Simulation summary

hexagonal Sc2V (P-6m2, no. 187), (11-20) surface plane, 11.7 Å thick
functional: PET-OMat-S (machine-learned potential)
E_surf: 1.20 J/m2

B1 PbS, (110) surface plane, 6.4 Å thick
functional: revPBE
remark: doubtful: it includes the strain energy of another functional's geometry
E_surf: 0.48 J/m2

cubic EuO (Fm-3m, no. 225), (110) surface plane, 3.5 Å thick
functional: PBEsol
E_surf: 0.91 J/m2

cubic MoSi (P213, no. 198), (001) surface plane, 7.3 Å thick
functional: LDA
remark: doubtful: it includes the strain energy of another functional's geometry
E_surf: 2.62 J/m2